DFT results

At the optB88-vdW+SOC level, MoV in Pm-3m shows a density of electronic states g(E) within roughly 0.2 eV on either side of the Fermi level of 0.664 states/eV per atom.
According to SCAN+rVV10, Au₂Te₂Se in C2/m has an average volume per atom of 22.8 Å^3/atom.
At the PBEsol on HSE06 bands + SOC level, InGa2AlP4 in P-4m2 (+1% biaxial strain in the (001) plane) (remark: doubtful) shows a hole mobility perpendicular to the strained plane at 300 K of 131.7 cm² V⁻¹ s⁻¹.
At the DFT-PBEsol level, YScPdZn in Amm2 shows a bulk modulus of 82 GPa.